First-principles data

When the reaction CHNH* → HCN* + H* on Si-terminated C49-TiSi2(021) (axes a < c < b) is calculated with harmonic transition-state theory on RPBE//rev-vdW-DF2, the log10 of the forward rate constant in s⁻¹ (200 °C) is 3.4, the log10 of the forward rate constant in s⁻¹ (300 °C) is 5.1, the log10 of the forward rate constant in s⁻¹ (400 °C) is 6.2 and the log10 of the backward rate constant in s⁻¹ (300 °C, per site at unit coverages) is 4.5.
When one Ta atom on free-standing pristine monolayer 1H-MoSe2 is calculated with RPBE on r2SCAN+rVV10 geometries (remark: not checked against measurements; the top is a crossing of two electronic states; a trap on the path costs more to leave; the highest hop lies on one face, not in the crossing), the barrier to pass through the sheet from where it lands is 0.36 eV.
We ran HSE06 ΔSCF on r2SCAN geometries on an indium–antimony defect pair (In_Si–Sb_Si) in diamond cubic Si (space group #227) (charge 0, atom: In with 3 Si at 2.50 Å and 1 Sb at 2.74 Å, part of the defect) (remark: such values missed their lab check, which had only other elements; one k-point can split like atoms by about 0.3 eV) and found that its core-level In 3d binding-energy shift (relative to In on Si's site at charge -1) is 0.60 eV.
We ran transition-state theory on ωB97M-V//PBE0-D3(BJ) on the gas-phase reaction GeH3(iBu) → GeH4 + Me2C=CH2 (remark: not checked against measurements) and found that its log10 of the high-pressure rate constant in s⁻¹ (200 °C) is -27.9, its log10 of the high-pressure rate constant in s⁻¹ (300 °C) is -20.7 and its log10 of the high-pressure rate constant in s⁻¹ (400 °C) is -15.6.
We ran transition-state theory on r2SCAN-D4//PBE0-D3(BJ) with Lindemann falloff on the gas-phase reaction Al(N(CH3)2)2F → AlH(N(CH3)2)F + CH3NCH2 (remark: the same calculation in ωB97M-V missed its lab check on main-group rates; the saddle lies below the separated products) and found that its log10 of the rate constant in s⁻¹ (300 °C, in 100 Pa of N2) is -0.9.
When an isolated pair of neutral Te and Ba atoms (lowest electronic state found, spin-unrestricted) is calculated with scalar-relativistic ωB97M-V (remark: unlike r2SCAN's), the net number of unpaired spins (0.6 Å apart) is 4.
When a hydrogen–hydrogen defect pair (H_i–H_i) in monoclinic HfO2 (charge +1, spin 1/2, about C1 symmetry, nucleus: Hf with 7 O at 2.10 to 2.23 Å and 1 H at 2.37 Å, with the most spin) is calculated with PBEsol on HSE06 geometries (remark: this charge is never the stable one), the net spin on the atom (in its Voronoi cell) is 0.231 electrons.
We ran r2SCAN+rVV10 on bis(ethylcyclopentadienyl)ruthenium adsorbed on a full inhibitor layer of butyltrihydroxysilane (bound by Si(nBu)(OH)3 + H* → SiC4H11O2* + H2O; 2.8 per nm²) on a-SiO2 slab with 4.1 surface OH per nm² (1.45 nm² periodic slab model) (remark: one patch of a glass that a learned potential made; the slab has a lower form) and found that its shortest distance from the molecule's H to an inhibitor's O is 2.41 Å, its height of the precursor's Ru above the undisturbed layer's top heavy atom is 0.2 Å and its net Bader charge of the adsorbed molecule is 0.01 e.
We ran r2SCAN+rVV10 on tetrakis(dimethylamido)hafnium adsorbed on a full inhibitor layer of butanoic acid (bound by nPrCOOH + NH2* → C4H7O2* + NH3; 4.3 per nm²), less one molecule per cell, on a-Si3N4 slab terminated by NH2 (4.3 nm⁻²) and NH (4.3 nm⁻²) (1.16 nm² periodic slab model) (remark: one patch of a glass that a learned potential made; the slab has a lower form) and found that its shortest distance from the molecule's Hf to an inhibitor's H is 3.27 Å, its height of the precursor's Hf above the undisturbed layer's top heavy atom is 2.1 Å and its net Bader charge of the adsorbed molecule is 0.03 e.
When Ge–O bond cleavage in Ge(OH)3-OGeH3 (a cluster model of GeO2) by HF2⁻ in aqueous solution (3 additional explicit water molecules, 1 M etchant, associative mechanism) is calculated with PBE0-D3(BJ)/SMD//B3LYP-D4 (remark: this method missed its lab check), the Gibbs energy of the product complex relative to the separated reactants (25 °C) is -0.7 kJ/mol.
We ran a collision-limit estimate on PBE0-D3(BJ) with Lindemann falloff on the gas-phase reaction AlH2Cl → AlHCl + H (remark: not checked against measurements) and found that its log10 of an upper bound on the rate constant in s⁻¹ (300 °C, in 100 Pa of N2) is -17.9.
We ran r2SCAN+rVV10 on wurtzite-type Al0.67Sc0.33N with lanthanum substituted on 12.5% of the cation sites (unstressed, disorder represented by a single Al26Sc16La6N48 quasirandom cell) and found that its mean Bader charge of Al is 2.48 e, its mean Bader charge of Sc is 1.88 e, its mean Bader charge of La is 1.80 e and its mean Bader charge of N is -2.19 e.